DFT results

We ran DFT (r2SCAN) on FeCo3 (C2/m) and found that its G-modulus is 113 GPa, its E-modulus is 285 GPa, its ν is 0.26, its crystal density is 8.64 g/cm^3, its bulk modulus of elasticity is 201 GPa and its universal elastic anisotropy (A_U) is 0.83.
We ran DFT (r2SCAN) on TaNi5Cu2 (I4/mmm) and found that its spectral width of the indefinite-permittivity range is 0.00 eV and its mean ε2 over 800–2500 nm (interband only, no Drude term) is 50.
When MnPtCu4 (C2/m) is calculated with DFT (r2SCAN), the V_zz at the Mn nucleus is -3.17 ×10²¹ V/m², the quadrupole asymmetry parameter for manganese is 0.04, the Mn quadrupolar coupling magnitude is 25.3 MHz and the highest NQR transition frequency for Mn is 7.59 MHz.
When the 119Sn Mössbauer spectrum of RbBeSnCl5 (C2/c) is calculated with r2SCAN+rVV10, the Sn isomer shift relative to CaSnO3 or SnO2 is 4.37 mm/s, the quadrupole splitting ΔE_Q of Sn is 0.97 mm/s, the V_zz at the Sn nucleus is -11.5 ×10²¹ V/m² and the quadrupole asymmetry parameter for tin is 0.30.
We ran DFT (r2SCAN) on Mn3Pd5Sn2 (R-3m) and found that its maximum ρλ over the transport axes is 16.8 ×10⁻¹⁶ Ω m² and its degree of spin polarization of the current is 30 %.
When CuCm4O7 (C2/m) is calculated with hybrid DFT (HSE06), the calculated smallest direct gap is 3.23 eV and the calculated SOC-corrected band gap is 2.89 eV.
We ran r2SCAN+U on CaVP2O7 (P-1) and found that its d(log moment)/d(log volume) is 0.05 and its bulk modulus of elasticity is 76.3 GPa.
We ran hybrid DFT (HSE06) on AgBi2NbO6 (P21/c) and found that its calculated smallest direct gap is 3.59 eV, its calculated SOC-corrected band gap is 2.92 eV and its calculated minimum direct band gap with spin-orbit coupling is 3.31 eV.
We ran DFT (r2SCAN) on Zr6AlO (R-3) and found that its Al quadrupolar coupling magnitude is 3.28 MHz, its highest NQR transition frequency for Al is 0.985 MHz, its V_zz at the O nucleus is 0.81 ×10²¹ V/m², its quadrupole asymmetry parameter for oxygen is 0.00, its O quadrupolar coupling magnitude is 0.499 MHz and its highest NQR transition frequency for O is 0.150 MHz.
When Mg5IrAg (P4/mmm) is calculated with DFT (r2SCAN), the 400–700 nm absorption cross section per volume of a sphere in water in the small-particle limit is 20 μm²/μm³ and the 700–1350 nm absorption cross section per volume of a sphere in water in the small-particle limit is 3.9 μm²/μm³.
When Rb4Te2S5 (Cm) is calculated with r2SCAN+rVV10, the E_f is -0.87 eV per atom.
We ran hybrid DFT (HSE06) on melilite-type Sm2Be2GeO7 (remark: 4f levels left out) and found that its calculated energy gap is 6.31 eV.
When La5Se5S2 (C2/m) is calculated with r2SCAN+rVV10, the V_zz at the S nucleus is -1.78 ×10²¹ V/m², the quadrupole asymmetry parameter for sulfur is 0.07, the S quadrupolar coupling magnitude is 2.98 MHz and the highest NQR transition frequency for S is 1.49 MHz.
We ran DFT (r2SCAN) on PtCu2Zn8 (Imm2) and found that its density of electronic states at ε_F is 0.25 per eV per atom.
When KAgTeCl6 (P312) is calculated with r2SCAN shifted to the HSE06 gap + SOC, the ordinary refractive index at 589 nm is 2.07 and the refractive index along the c axis at 589 nm is 2.00.
We ran r2SCAN+rVV10 on NaZn2(SO3)2(OH)·H2O (P-1) and found that its V_zz at the Na nucleus is -1.23 ×10²¹ V/m², its quadrupole asymmetry parameter for sodium is 0.27, its Na quadrupolar coupling magnitude is 3.09 MHz and its highest NQR transition frequency for Na is 1.56 MHz.
When Zr6Co2Ir (Immm) is calculated with DFT (r2SCAN), the Bader partial charge averaged over Zr sites is 1.08 e, the Bader partial charge averaged over Co sites is -1.84 e and the Bader partial charge averaged over Ir sites is -2.83 e.
We ran r2SCAN+rVV10 on TlCuPuSeS2 (P21/m) and found that its shortest Cu–S distance is 2.32 angstrom, its shortest Cu–Se distance is 2.45 angstrom, its shortest Pu–S distance is 2.69 angstrom and its shortest Tl–S distance is 3.24 angstrom.
When LaNi2GaP (P4/nmm) is calculated with DFT (r2SCAN), the lanthanum 5d density of states at the Fermi energy per eV per lanthanum atom is 0.56, the lanthanum 4f density of states at the Fermi energy per eV per lanthanum atom is 0.086, the nickel 3d density of states at the Fermi energy per eV per nickel atom is 0.61, the gallium 4s density of states at the Fermi energy per eV per gallium atom is 0.032, the gallium 4p density of states at the Fermi energy per eV per gallium atom is 0.41 and the phosphorus 3p density of states at the Fermi energy per eV per phosphorus atom is 0.35.
When TlBrF (Pm) is calculated with r2SCAN+rVV10, the 6s-projected electron count per Tl site in the occupied bands is 1.4, the normalized first moment of the occupied Tl 6s projected density of states about the VBM is -3.71 eV, the 6p-projected electron count per Tl site in the occupied bands is 0.6, the normalized first moment of the occupied Tl 6p projected density of states about the VBM is -2.92 eV, the 4p-projected electron count per Br site in the occupied bands is 5.2 and the normalized first moment of the occupied Br 4p projected density of states about the VBM is -1.54 eV.
We ran r2SCAN+U on LaCrF7 (P21/c) and found that its V_zz at the La nucleus is -8.64 ×10²¹ V/m², its quadrupole asymmetry parameter for lanthanum is 0.80, its La quadrupolar coupling magnitude is 43.0 MHz, its highest NQR transition frequency for La is 8.59 MHz, its V_zz at the Cr nucleus is -11.1 ×10²¹ V/m² and its quadrupole asymmetry parameter for chromium is 0.07.
When Mn4SnS8 (R-3m) is calculated with hybrid DFT (HSE06), the calculated energy gap is 0.00 eV.
When BaCu4Ga2 (I4/mcm) is calculated with DFT (r2SCAN), the calculated energy gap is 0.00 eV.
We ran r2SCAN shifted to the HSE06 gap on Cd2SiF8 (C2/m) and found that its photon energy hν at the 1 per micron onset of direct absorption is 6.93 eV, its calculated absorption threshold measured from the band-gap energy is 0.79 eV, its photon energy hν at the 10 per micron onset of direct absorption is 7.57 eV, its linear absorption coefficient (direct transitions, 589 nm) is 0.00 per μm and its ideal PCE at 0.5 μm absorber thickness (direct transitions only) is 0.0 %.